First-principles data

* O_i near the a-SiO2/a-InGaZnO4 interface, in the amorphous InGaZnO4 layer, 5.7 Å away from interface 1, +2 state bound to 1 In + 1 O + 1 Zn, -2 state to 2 Ga + 1 In + 1 Zn: HSE06 (remark: one site in one model; the glass itself may hold the carrier; includes a wider rearrangement of the stack; the defect moves or rebonds away from this site; not converged with the cell's size; its depth differs with its charge; this method missed its lab check) transition level above valence band of amorphous InGaZnO4 (0/-2) 1.94 eV, transition level below conduction band of amorphous InGaZnO4 (0/-2) 0.68 eV, transition level above valence band of amorphous SiO2 (0/-2) 3.12 eV, transition level below conduction band of amorphous SiO2 (0/-2) 4.35 eV